| formula | system | functional | remark | result |
|---|---|---|---|---|
| hafnon (HfSiO4) | substitutional F impurity at the O site paired with a H interstitial defect, charge -1, spin 1/2, about C1 symmetry, nucleus: H with 1 Si at 1.47 Å, part of the defect, 2.63 Å from the atom with the most spin | HSE06 | this charge is never the stable one | A_iso(¹H) -15.3 MHz; ¹H dipolar hyperfine coupling T (A∥ = a_iso + 2T) 8.03 MHz; Voronoi spin population of the atom 0.077 electrons; N_s↑ − N_s↓ in the atom's PAW sphere -0.004 electrons; spin-up minus spin-down p occupation in the atom's PAW sphere 0.003 electrons |
| m-HfO2 | substitutional Zr impurity at the Hf site paired with a H interstitial defect, charge 0, spin 1/2, about C1 symmetry, nucleus: H with 1 O at 0.98 Å and 1 Zr at 2.34 Å, part of the defect, 2.34 Å from the atom with the most spin | DD-PBE0 on HSE06 geometries | this charge is never the stable one | A_iso(¹H) 8.16 MHz; ¹H dipolar hyperfine coupling T (A∥ = a_iso + 2T) 3.33 MHz; Voronoi spin population of the atom 0.015 electrons |